DFT results

Hf5MoRu4 (space group P4/mmm), (110) surface, 4.5 Å film by r2SCAN => work function 3.99 eV
ZrAgAl, (100) surface slab, roughly 11 Å in thickness, outermost Ag sites occupied by Zn by PBEsol => work function 3.73 eV
TaNiGa, (110) film, about 12 Å thick, with Al for the outermost Ga by HISS+SOC => work function 4.44 eV
orthorhombic BaTeSe (space group Imm2, #44), V_Se^{×} defect (next to 2 Te), supercell of 36 atoms by r2SCAN => density of states within about 0.4 eV of the Fermi level 0.150 states/eV per atom
monoclinic Ca3Y3P3Te2S (space group Cm, #8) by MACE-MPA-0 (machine-learned potential) => volume 26.1 Å³/atom
tetragonal ordered Mg0.25Cd0.25Zn0.5S (space group I-42m, #121) by PET-OMAD-S (machine-learned potential) => bulk modulus 66 GPa
tetragonal MnFeAu8Zn6 (space group I4/mmm, #139) by r2SCAN => density 13.71 g/cm³, mean distance to the nearest neighbour 2.729 Å, lattice constant a 4.361 Å, lattice constant c 26.48 Å, mean distance from Mn to its 8 nearest neighbours 2.749 Å, mean distance from Fe to its 8 nearest neighbours 2.749 Å
In6Ga2PtO8 (space group Fm-3m) by HISS+SOC => shear modulus (Hill average) 67.10 GPa, Young's modulus (Hill average) 176.4 GPa, elastic constant C11 291.2 GPa, elastic constant C12 92.36 GPa, elastic constant C44 51.32 GPa, Poisson's ratio (Hill average) 0.315
tetragonal Zr2Pt2GaBi (space group I-42d, #122), (110)-oriented surface, 6.7 Å thick film by MS0 (remark: doubtful: it includes the strain energy of another functional's geometry) => surface energy 1.73 J/m2
tetragonal LaMnGe (space group P4/nmm, #129), Mn_La^{×} defect, supercell of 24 atoms by HSEsol (remark: doubtful: the result may owe much to the strain of another method's geometry) => density of states within about 0.4 eV of the Fermi level 0.464 states/eV per atom, spin polarisation near the Fermi level -42.62 %
orthorhombic CrB4 (space group Immm, #71), N_B defect, substitution level 1/24 by PBEsol => density of states within about 0.4 eV of the Fermi level 0.149 states/eV per atom
monoclinic CuIn2Bi2 (space group C2/c, #15), In_Bi^{×} defect, supercell size: 30 atoms, reference: pure elements by PBEsol => formation energy 0.03 eV